Within DFT-HSE06, BeCu2S4Si [No. 121] is found to have a theoretical minimum direct band gap of 2.84 eV and a theoretical energy gap including spin-orbit interaction of 2.69 eV.
Within DFT-r2SCAN, B2CaO6Ti [No. 148] is found to have a mean Bader effective charge QB of Ca of 1.67 e, a mean Bader effective charge QB of Ti of 2.43 e, a mean Bader effective charge QB of B of 2.42 e and a mean Bader effective charge QB of O of -1.49 e.
Within DFT-r2SCAN, As2P3SY6 [No. 12] is found to have a mean atomic volume of 23.2 Å3/atom.
Within r2SCAN shifted to the HSE06 gap, Er2N7P3 [No. 113] is found to have an ordinary index no at 589 nm (E ⊥ c) of 2.16 and a refractive index along the c axis at 589 nm of 2.25.